DFT results

* a-InGaZnO4 (6.9 OH/nm²), surface Ga atom (bonded to 4 O, and to C of the adsorbate; 0.9 Å below the adsorbate-free surface's top heavy atom) beside intact adsorbed InCp, surface coverage 0.86 nm⁻²: HSE06 ΔSCF on r2SCAN+rVV10 geometries (remark: its lab check passed, but had no case like this; one small patch, and a learned potential made the glass; the surface is metastable, as it has a lower form; partly dissociated, with a bond stretched by over 18%) core-level Ga 2p3/2 binding-energy shift (relative to the substrate's own line) 0.08 eV